First-principles data

With PBEsol (partly with r²SCAN force constants) + T-matrix and Boltzmann transport, we obtain for Ta on C's site in 4H-SiC (space group P63mc) (4H polytype, quasi-cubic (k) C site, charge +2, 1 unpaired electron, Ta relaxed off the site, no free-carrier scattering, 1e20 defects/cm³, averaged over directions) (remark: the same calculation in r2SCAN missed its lab check on dopants that give free carriers; leaves out scattering by the defect's spin or reorientation; from a small supercell, whose images affect the defect strongly) a lattice thermal conductivity κ_L at 300 K in the mass-only approximation for defect scattering of 127 W/mK.
Calculations on an In atom (bonded to 5 O; 3.71 Å from the defect) at interstitial H (charge -1; as H on metal; nearest metals Zn at 1.7 Å, In at 1.9 Å, In at 3.1 Å, Zn at 3.2 Å and In at 3.2 Å) in amorphous indium gallium zinc oxide with an atomic ratio of In:Ga:Zn = 4:1:1 with r2SCAN (remark: not checked against measurements; a learned potential made the glass; usually not the lowest form at this charge; without the cell's charged background, about 0.2 eV higher per unit of positive charge; with the core hole its sign may differ) yield an initial-state contribution to the In 1s binding energy shift from the average over In atoms in the defect-free film of 0.44 eV and a defect-induced initial-state shift in the In 1s binding energy of the same atom of -0.01 eV.
With HSE06 on r²SCAN geometries, we obtain for an O atom (bonded to 1 Ga and 2 Zn; 3.24 Å from the defect) at interstitial H (charge -1; as a hydroxyl; nearest metals Ga at 2.3 Å, Ga at 2.4 Å, Ga at 2.4 Å, Zn at 2.7 Å and Ga at 3.1 Å) in amorphous Ga-Zn oxide (Ga:Zn = 5:1) (remark: such values missed their lab check; a learned potential made the glass; metals trap two of the electrons; includes a lasting rearrangement of the glass) a C_Q (e²qQ/h) of ¹⁷O of 5.20 MHz.
Calculations on the band of the bend of CH bonded to two C and Rh (the 2nd highest in wavenumber of 6 such; one mode per cell) at the reacting site before the step C5H5* + H* → CpH (earlier: CpH dissociates at a bond to H) on bare Rh(111) (1.0 nm² cell) with PBEsol (remark: not checked against measurements) yield a surface-normal component of the infrared intensity per cell of 0.0 km/mol.
With RPBE//r²SCAN+rVV10, we obtain for the ligand transfer O* + NbCl5 → O-NbCl4* + Cl*, which hands Cl to a top Ga atom (originally bonded to 3 O) on bare beta-Ga₂O₃(010) (in-plane supercell area: 1.37 nm2) (remark: not checked against measurements; includes a rearrangement of the surface; the surface is metastable, as it has a lower form) a product energy with respect to the separated reactants of -2.20 eV.
With HSE06-D3(BJ)//r²SCAN+rVV10, we obtain for the reaction Hf* + 4 F* + 4 CF3COOH(g) → Hf vacancy + Hf(CF3COO)4(g) + 4 HF(g) at a top Hf atom (originally bonded to 6 F) on HfF₄ (100) surface (in-plane supercell area: 1.52 nm2) (remark: r2SCAN+rVV10 missed its lab check on which materials etch) an energy change of the overall reaction per etched atom of 3.98 eV.
With ωB97M-V//ωB97X-D3(BJ), we obtain for the gas-phase dissociation BMe2(SiMe3) → BMe2 + SiMe3 (remark: not checked against measurements) a BDE(0 K) of 3.72 eV.
With r2SCAN, we obtain for Ag_Hf in HfZrO₄ (space group Pc) (M_tot = 0 μ_B at q = -1, M_tot = 1 μ_B at q = -2) (remark: such values missed their lab check) a photoluminescence linewidth at 0 K for recombination of a conduction-band electron with the defect in charge state -1 of 0.55 eV.
With transition-state theory on r²SCAN+rVV10, we obtain for one O atom on suspended 1H-WSe₂ monolayer with a closest-spaced top–bottom pair of Se vacancies (remark: not checked against measurements; bonds of the sheet break open; only between two bound sites, not for getting free; assumes that the spin changes freely; leaving the opening costs more; rough, by a factor of ten or more; no tunnelling) a decadic logarithm of the rate coefficient in s⁻¹ for surmounting the through-sheet barrier from the landing site at 25 °C of -13.2, a log10 of the frequency factor in s⁻¹ for through-sheet crossing from the as-landed state at 25 °C of 13.4, a decadic logarithm of the rate coefficient in s⁻¹ for surmounting the through-sheet barrier from the landing site at 400 °C of 1.5 and a log10 of the frequency factor in s⁻¹ for through-sheet crossing from the as-landed state at 400 °C of 13.3.
Calculations on polar orthorhombic (Pca21) ZrO₂ with N on 1.56% of the anion sites and H on 1.56% of the anion sites (crossing pathway (O through the cation planes, via Pbcm), uniform ferroelectric switching in a Zr₃₂O₆₂NH supercell at zero stress) with r2SCAN (remark: not checked against measurements) yield a polarization switching barrier of 140.3 meV per formula unit, an E_reversed − E_initial (dopants fixed in place) of 4.4 meV per formula unit and a P_sp (half the switching charge along c) of 67.4 μC/cm².
Calculations on a Ga atom (neighbours O at 1.80, 1.87, 1.88 and 1.88 Å; nearest metal Ga at 2.87 Å; 2.11 Å from the defect) at an O vacancy (charge +2; the missing O was bonded to 2 Ga and 2 Zn; nearest metals Ga at 2.1 Å, Zn at 2.2 Å, Ga at 2.4 Å, Ga at 3.5 Å and Zn at 3.5 Å) in amorphous gallium-zinc oxide (2:1 Ga:Zn) with HSE06 ΔSCF on r²SCAN geometries (remark: not checked against measurements; a learned potential made the glass; includes a lasting rearrangement of the glass; without the cell's charged background, about 0.2 eV higher per unit of positive charge) yield an E_B(Ga 2p) − ⟨E_B(Ga 2p, defect-free film)⟩ of 0.50 eV.
Calculations on germanium (100)-(2×1) with a single hydrogen on each dimer atom, after 6.3 H per nm² are replaced by fluorine (in-plane supercell area: 1.28 nm2) with r²SCAN+rVV10 (remark: this method missed its lab check on level shifts) yield a valence band edge of the top half of the slab, referenced to the vacuum level of -7.23 eV and a LUMO level of the upper half of the slab relative to vacuum of -5.91 eV.
Calculations on a C dangling bond (backed by three Si, a C adatom over a second-layer C) with B in place of the C near the interface of SiO2 on the polar faces of 4H-SiC (0.4 Å into the amorphous SiO2 from interface 1, the Si face, (0001), of 4H-SiC against SiO2) with HSE06 (remark: one site in one model) yield a net spin magnetic moment in charge state -1 of 1 μB, a d_min of the B atom (bond to Si, q = -1) of 2.096 Å, an IAO charge of the B atom, charge state -1 of -0.68 e and a max. Hirshfeld spin per atom (B, q = -1) of 0.68 μB.
With HSE06 on r²SCAN geometries, we obtain for interstitial Ir in amorphous InGaZnO₄ (charge state +3, E_F at midgap, averaged over the lowest-energy site of each cell) (remark: not checked against measurements; a learned potential made the glass; charge or spin leaves the guest in some cells; an electronic state is unsure) a solution energy referenced to the isolated Ir atom of -6.98 eV.
With BEEF-vdW on rev-vdW-DF2 geometries, we obtain for an ordered monolayer of the thiol C6H6S (R-SH → RS* + ½ H2, R = phenyl) on bare Pd(111) surface (2-molecule cell, 3.81 molecules/nm²) (remark: not checked against measurements; r2SCAN+rVV10's magnetism here may be an artefact) an average reaction energy per adsorbate (uncoated surface and gas as reference, negative = favourable) of -1.17 eV and a φ (uncoated substrate) of 5.46 eV.
With r²SCAN ΔSCF on r²SCAN+rVV10 geometries, we obtain for an N atom (in C6H16NSi; bonded to 2 C and Si, and to Al of the surface) of the adsorbed product of the step SiH3* → SiH2* + H* (earlier: SiH3(NiPr2) dissociates at its bond to NiPr2) on bare α-Al2O3(0001) (coverage 0.73 per nm²) (remark: not checked against measurements; the product may have lower forms) a N 1s binding energy shift relative to N bonded to 2 C and Si in gas-phase SiH₃(NiPr₂) of -0.62 eV, an initial-state contribution to the N 1s core-level shift relative to N bonded to 2 C and Si in gaseous SiH₃(NiPr₂) of 0.60 eV and a ΔBE_final(N 1s) vs. gas-phase SiH₃(NiPr₂), N with 2 C and Si neighbours of -1.22 eV.
With r²SCAN+rVV10 on rev-vdW-DF2 geometries, we obtain for an ordered monolayer of the amine C10H6F17N (R-NH2 → RNH2*, R = 1H,1H,2H,2H-perfluorodecyl) on bare Re(0001) surface (1-molecule cell, 3.81 molecules/nm²) (remark: not checked against measurements) an average reaction energy per adsorbate (uncoated surface and gas as reference, negative = favourable) of -2.00 eV and a φ (uncoated substrate) of 5.19 eV.
Calculations on the etch step (*Si)SiCl3 + H2O(g) → *SiH + SiCl3(OH)(g) (H2O breaking the last Si-Si back bond; once the site has reacted with 2 Cl2) on Cl-Si(100) surface (2×1, 1 Cl on each dimer atom) (lateral cell size: 1.18 nm²) with HSE06-D3(BJ)//r²SCAN+rVV10 with a ωB97M-V cluster correction (remark: r2SCAN+rVV10 missed its lab check on barriers; includes the strain of a crowded layer; may include the relief of strain in an etched pit; the saddle covers only part of the step; the saddle may be that of another motion) yield a reverse barrier from the adsorbed products of 4.06 eV.
Calculations on an ordered monolayer of the amine C6H7N (R-NH2 → RNH2*, R = phenyl) on bare Al(111) surface (2-molecule cell, 4.15 molecules/nm²) with BEEF-vdW on rev-vdW-DF2 geometries (remark: this kind of calculation missed its lab check; such changes were mostly too negative; a thicker slab binds a little more weakly; not every molecule is bonded to the surface) yield a ΔWF upon coating of -1.40 eV.
Calculations on F on O's site next to F on O's site in rutile TiO2 (space group P42/mnm) (charge 0, spin 1, about C2 symmetry, nucleus: O with 3 Ti at 1.89 to 2.03 Å, 2.03 Å from the atom with the most spin, mean of 2 alike) with HSE06 yield a smallest-magnitude principal value of the ¹⁷O hyperfine tensor of 0.52 MHz, a principal component of A(¹⁷O) with the second-largest magnitude of 3.65 MHz, a largest-magnitude principal value of the ¹⁷O hyperfine tensor of 4.36 MHz and a core contribution to the ¹⁷O Fermi contact term of -0.59 MHz.
With r²SCAN+rVV10//rev-vdW-DF2, we obtain for the reaction AlH3(N(CH3)3)* → AlH3* + N(CH3)3* on Ru(0001) precovered with 2.5 acac per nm² (1.59 nm² cell, acac: acetylacetonate) (remark: the same calculation in rev-vdW-DF2 missed its lab check on clean surfaces' barriers; the barrier may be too high, as the path starts above the reactants' lowest state; only an estimate, as no saddle converged) an energy barrier for the surface reaction from the adsorbed initial state of 2.38 eV and a saddle-point energy with respect to the gaseous reactant of -1.30 eV.
With r2SCAN, we obtain for an In atom (bonded to 5 O; 3.67 Å from the defect) at an O vacancy holding one H (charge +1; as H on metal; the missing O was bonded to 2 In and 1 Ga; nearest metals Ga at 1.7 Å, In at 2.2 Å, In at 2.3 Å, In at 3.6 Å and In at 3.7 Å) in amorphous indium-gallium oxide (1:1 In:Ga) (remark: not checked against measurements; a learned potential made the glass; without the cell's charged background, about 0.2 eV higher per unit of positive charge; with the core hole its sign may differ) an initial-state contribution to the In 1s binding energy shift from the average over In atoms in the defect-free film of 0.22 eV and a defect-induced initial-state shift in the In 1s binding energy of the same atom of 0.25 eV.
Calculations on an O atom (bonded to 1 Ga and 3 Zn; 3.73 Å from the defect) at an O vacancy (charge +2; the missing O was bonded to 1 Ga and 3 Zn; nearest metals Zn at 2.2 Å, Ga at 2.3 Å, Zn at 2.5 Å, Zn at 2.6 Å and Ga at 3.1 Å) in amorphous In-Ga-Zn oxide (In:Ga:Zn = 1:3:6) with HSE06 on r²SCAN geometries (remark: such values missed their lab check; a learned potential made the glass; includes a lasting rearrangement of the glass) yield a C_Q (e²qQ/h) of ¹⁷O of 2.43 MHz.
Calculations on a surface Si atom (bonded to 4 Ni and Si, and to Ge of the adsorbate; level with the adsorbate-free surface's top heavy atom) beside intact adsorbed GeCl4 on bare NiSi(010), in the setting Pnma, whose b is the shortest axis (coverage 0.89 per nm²) with r²SCAN+rVV10 (remark: the thin slab distorts; the surface is metastable, as it has a lower form; partly dissociated, with a bond stretched by over 18%; at best metastable, as a reacted form is lower) yield a shortest Si–Ni bond length of 2.25 Å, a longest Si–Ni bond length of 2.40 Å, an interatomic distance between bonded Si atoms of 2.47 Å and a distance from surface Si to the bonded Ge atom of the adsorbate of 2.51 Å.
Calculations on the (S_O + V_O) complex in α-quartz SiO₂ (charge +1, spin 1/2, about C1 symmetry, nucleus: Si with 2 O at 1.61 to 1.63 Å and 1 S at 2.10 Å, with the most spin) with HSE06 (remark: this charge is never the stable one; the isotropic part lacks core polarization) yield a ²⁹Si A-tensor principal component of least magnitude of -965 MHz, a ²⁹Si hyperfine parameter A_2 (principal values ordered by magnitude) of -967 MHz and a largest-magnitude principal component of A(²⁹Si) of -1143 MHz.
Calculations on a free-standing (101) slab of tetragonal (P42/nmc) ZrO₂ with 6 cation layers (orientation given for a 3.6 × 3.6 × 5.2 Å bulk cell, uncapped, beryllium doping in the second cation plane, 1 Be in place of Zr with 1 oxygen vacancy per 45 Å² cell) with r²SCAN on r²SCAN+rVV10 geometries (remark: not checked against measurements; the doped film is only metastable) yield a Be solution energy with wurtzite BeO as the Be source and monoclinic ZrO₂ as the sink of 1.626 eV per Be and a dopant-induced shift in the vacuum-level step ΔE_vac (dopant side minus far side) of -0.93 eV.
Calculations on a suspended 0.8 nm diameter [110]-oriented nanowire of tetragonal Pt₂Si (space group I4/mmm) (longitudinal transport at 300 K, one 18-atom Pt₁₂Si₆ unit per period, from projections onto atom-centered spheres) with r2SCAN (remark: gapped, so only thermal carriers conduct and the value is very unsure) yield a G_undercoordinated/G_total (ballistic) of 87.0 %.
Calculations on Si2H6 adsorbed on Si-terminated TaSi2(10-12) precovered with 9.2 Cl per nm² (1.53 nm² cell) with r²SCAN+rVV10//rev-vdW-DF2 (remark: the same calculation in rev-vdW-DF2 missed its lab check on clean surfaces; the surface itself rearranges; the layer rearranges into a lower form than its reference; it may split as it lands; may include a further rebuilding of the surface; the layer is metastable) yield an adsorption energy E_ads (negative = bound) of -0.28 eV.
With r2SCAN, we obtain for an O atom (bonded to 1 In, 2 Ga and 1 Zn; 2.77 Å from the defect) at interstitial H (charge -1; as H on metal; nearest metals Zn at 1.6 Å, In at 2.0 Å, In at 2.7 Å, Ga at 3.1 Å and In at 3.4 Å) in amorphous In-Ga-Zn oxide (In:Ga:Zn = 3:1:1) (remark: not checked against measurements; a learned potential made the glass; usually not the lowest form at this charge; without the cell's charged background, about 0.2 eV higher per unit of positive charge; with the core hole its sign may differ) an initial-state contribution to the O 1s binding energy shift from the average over O atoms in the defect-free film of 0.02 eV and a defect-induced initial-state shift in the O 1s binding energy of the same atom of -0.19 eV.
Calculations on the reaction SnCl2(g) + H* → SnHCl2* (insertion in a surface bond) at a surface Sn atom next to Ge on H-terminated Ge(001)-(2×1) (2.56 nm² simulation cell) with RPBE//r²SCAN+rVV10 (remark: not checked against measurements) yield an adsorption energy before reaction (negative if bound) of 0.15 eV and an E_rxn (product vs. separated reactants) of -0.03 eV.
Calculations on Cᵢ in 3R-MoS₂ (space group R3m) with HSE06 (remark: a lower state may be missing; this method missed its lab check) yield a most positive stable charge state of 0.00 e.
Calculations on the decomposition of WOF* to WF* + O* over silicon-terminated tetragonal WSi₂(112) with preadsorbed fluorine (9.6 atoms/nm²) (periodic surface cell of 1.24 square nanometres) with harmonic transition-state theory on optB88-vdW//rev-vdW-DF2 (remark: the same calculation in rev-vdW-DF2 missed its lab check on clean surfaces' barriers; the surface itself rearranges; the barrier may be too high, as the path starts above the reactants' lowest state; may include a further rebuilding of the surface) yield a log10(k_rev/s⁻¹) at 300 °C, per site at unit coverages of 0.8.